Computed values

Crystal	Space group	System	Theory	Remark	Substitution energy [eV]
chalcopyrite CuAlSe2	I-42d	S substituting for Se, 1 in 16	r2SCAN	-	-0.4
Al3Ga5Sb8	#35	As atom occupying a Sb lattice site (next to 3 Al and 1 Ga), 1 out of 16	SCAN+rVV10	doubtful: it includes the strain energy of another functional's geometry	-0.5
SnIn2ZnAs4	#121	Ga atom occupying a Zn lattice site, 1 out of 4	HSE06	doubtful: it includes the strain energy of another functional's geometry	0.7
In2ZnSiO6	#148	Fe atom occupying a Si lattice site, 1 out of 4	PBEsol	-	4.9
alpha-iron disilicide	-	Re atom occupying a Fe lattice site, 1 out of 8	MACE-MPA-0 (machine-learned potential)	-	1.1
Ga2Pt9Cr	#123	Si atom occupying a Ga lattice site, 1 out of 8	PET-OMat-S (machine-learned potential)	-	0.2
InNbO4	P2/c	Mo substituting for Nb, 1 in 4	OFR2	doubtful: it includes the strain energy of another functional's geometry	3.2
Al6Co5	#12	Ni atom occupying a Co lattice site (14-fold site), 1 out of 15	optB86b-vdW	doubtful: it includes the strain energy of another functional's geometry	0.0
SrScAg2	P4/mmm	Mg substituting for Ag, 1 in 16	r2SCAN+SOC	doubtful: it includes the strain energy of another functional's geometry	0.6
Al3Zr2	#43	W atom occupying a Zr lattice site, 1 out of 12	PBEsol	-	1.4
lithium azide	#166	C atom occupying a N lattice site (1-fold site), 1 out of 24	PBEsol	-	2.9
Hf2IrSi2	C2/m	Al substituting for Si, 1 in 12	r2SCAN+SOC	doubtful: it includes the strain energy of another functional's geometry	0.6
La2InGe2	P4/mbm	Pb substituting for In, 1 in 6	r2SCAN+SOC	doubtful: it includes the strain energy of another functional's geometry	0.0
Au5Pt5Ba2	#47	Cu atom occupying an Au lattice site (6-fold site), 1 out of 10	HSE06	doubtful: it includes the strain energy of another functional's geometry	0.1
ZnHg3CdS5	#8	Ga atom occupying a Hg lattice site (site 3 of 3), 1 out of 9	PET-MAD-S 1.6+D3(BJ) (machine-learned potential)	-	-1.3
cadmium selenide	#225	Cr atom occupying a Cd lattice site, 1 out of 27	PET-OMat-S (machine-learned potential)	-	0.3
alpha-lead dioxide	-	Al atom occupying a Pb lattice site, 1 out of 8	PET-OMat-S (machine-learned potential)	-	-3.3
Tl3AgTe2	#14	Pb atom occupying a Tl lattice site (12-fold site), 1 out of 12	HSE06	-	0.8
Al4NP3	#38	Ga atom occupying an Al lattice site (next to 4 P), 1 out of 24	SOGGA	doubtful: it includes the strain energy of another functional's geometry	0.2
Rb2K2CdBi2	R-3m	Tl substituting for Cd, 1 in 4	PBEsol	-	0.8
W2Ta2S7Te	#156	Al atom occupying a W lattice site (next to 3 S and 3 Te), 1 out of 8	rVV10	-	1.6
Li2TiTeO6	R3	Mn substituting for Li (3-fold site), 1 in 8	r2SCAN+rVV10	-	1.5
Al2In4NP5	#6	Cd atom occupying an Al lattice site (site 2 of 2), 1 out of 4	r2SCAN+rVV10	-	2.0
Mo11Ti	#12	Hf atom occupying a Mo lattice site (site 4 of 5), 1 out of 33	HSE06	-	0.3